Formula & Symmetry & Theory & Remark & Result \\
\hline
tetragonal Al₃NiRu₄Ti₂ & P4mm & r²SCAN & - & electrical resistivity at 300 K 21.2 micro-ohm cm \\
hexagonal Fe₆BSiGe & P-6 & r2SCAN-L & - & DOS within ~0.4 eV of E_F 0.547 states/eV per atom; spin polarization around the Fermi energy -48.55 %; largest single-site spin moment (m_max) 2.321 μ_B \\
hexagonal CdMg₂O₃ & P-6m2 & r²SCAN & - & heat of formation -2.27 eV atom⁻¹ \\
Ba2PtSe & R-3m & PET-OMat-S+D3(BJ) (machine-learned potential) & without LO-TO splitting & highest Γ-point phonon frequency 126 cm-1 \\